crystal	symmetry	case	method	remark	result
Ga vacancy with added 3 H near the interface of pseudomorphic Al0.25Ga0.75N on GaN(0001)	-	4.2 Å into the Al0.25Ga0.75N from interface 1, the Ga face, (0001), of GaN against Al0.25Ga0.75N	TASK	one site in one model; shallow levels aren't counted	stable charge across the gap of GaN 0.00 e
wurtzite AlN	P6_3mc	point defect Mo_Al, charge 0, spin 1/2, about Cs symmetry, nucleus: Al with 4 N at 1.86 to 1.90 Å, 3.23 Å from the atom with the most spin, mean of 2 alike	PBEsol on HSE06 geometries	the ground state is unsure; the isotropic part lacks core polarization	isotropic ²⁷Al hyperfine coupling a 7.54 MHz; axial ²⁷Al hyperfine coupling b (A∥ = a + 2b) 1.00 MHz
m-HfO2	-	point defect Fe_i, net spin moment: 3 μB for charge +1, 2 μB for charge 0	HISS	one vibration describes it poorly; from an extrapolated curve; such barriers missed their lab check, and real ones can be far lower	classical capture barrier from the configuration-coordinate curves (electron capture at charge +1) 0.01 eV; Marcus capture barrier (electron capture at charge +1) 0.01 eV
cyclo[CH(SiCl2)CHCHCHCH]* ⟶ (Cp)* + SiCl2* on Ti5Si3(0001) with mixed Si/Ti termination	-	-	harmonic transition-state theory on RPBE//rev-vdW-DF2	the program warned about an electronic state; the saddle has no imaginary mode on a rigid slab; the barrier may be too low, as DFT didn't follow the whole path	log10 of the forward rate constant in s⁻¹ (200 °C) 12.1; log10 of the forward rate constant in s⁻¹ (300 °C) 12.3; log10 of the forward rate constant in s⁻¹ (400 °C) 12.4; log10 of the backward rate constant in s⁻¹ (300 °C, per site at unit coverages) 1.2
SiHI2 adsorbed on Ni-terminated δ-Ni2Si(100) (axes b < a < c) precovered with 5.7 I per nm²	-	simulation cell of 1.05 nm² in the surface plane	RPBE//rev-vdW-DF2	the same calculation in rev-vdW-DF2 missed its lab check on clean surfaces	formation energy (against HI(g), SiH4(g) and H2(g)) -0.62 eV
thermal ALD of Ni2Al3 on Al-terminated Ni2Al3(10-11) from Ni(dmap)2, then Al(C2H5)3	-	doses: 10 Pa for 2 s then 100 Pa for 10 s, with 5 s purges, dmap: 1-dimethylamino-2-propoxide	a mean-field microkinetic model on r²SCAN+rVV10//rev-vdW-DF2 (worse than guessing on published processes)	this model missed its lab check; growth from the precursor alone may be false; the precursor already loosens a ligand as it lands; the model has no sink for the precursor's carbon, so any that stays limits growth; saturation is unsure, as dense layers rebuild the surface; growth, off the film's composition, with solid C favoured; the co-reactant alone keeps depositing its own metal; not yet steady	net Al growth per cycle (300 °C) 0.20 atoms/nm²; net Ni growth per cycle (300 °C) 0.50 atoms/nm²; net Al growth per cycle (400 °C) 0.43 atoms/nm²; net Ni growth per cycle (400 °C) 0.42 atoms/nm²
amorphous form of InGaZnO4	-	O atom (neighbours Ga at 1.94 Å (which has 3 O), Zn at 1.97 Å (4 O), In at 2.12 Å (5 O), Zn at 2.14 Å (4 O); 3.43 Å from the defect) at an O vacancy holding one H (charge 0; as H on metal; the missing O was bonded to 1 Ga and 2 Zn; nearest metals Ga at 1.9 Å, Zn at 1.9 Å, Zn at 2.2 Å, Zn at 3.4 Å and Ga at 3.8 Å)	HSE06 on r²SCAN geometries	a learned potential made the glass; it may ionize in a larger cell; this form is never the stable one in HSE06	net s spin on the atom (in its PAW sphere) 0.014 electrons; net p spin on the atom (in its PAW sphere) 0.053 electrons
fluorinated m-HfO2(-111), F areal density 18.3 × 10¹⁴ cm⁻²	-	top Hf atom (originally bonded to 6 F; already out on the surface, 6.3 Å from its lattice site) carrying 1 tfac (the surface has 1 F fewer; tfac = trifluoroacetylacetonate), with surface reconstruction, 1.31 nm² surface cell	r²SCAN+rVV10	the surface has many rebuilt forms, and lower ones may exist; the surface is metastable, as it has a lower form	Bader charge of the Hf atom 2.85 e; total Bader charge of the ligands -0.56 e; outward displacement of the Hf atom -0.13 Å; length of the Hf atom's shortest bond to the surface 2.06 Å; number of the Hf atom's remaining bonds to the surface 3